Al₄GeSiO₁₀ (space group Amm2), neutral V_O defect (site 1 of 6), 48-site supercell | GW (G0W0 from r²SCAN) | computed widest band gap in the vicinity of the Fermi level: 5.109 eV | computed occupied-unoccupied gap: 5.109 eV
Hf₂Ti₂NiPd (space group Pmn2₁) | GGA-PBEsol | E_form: -0.4 eV per atom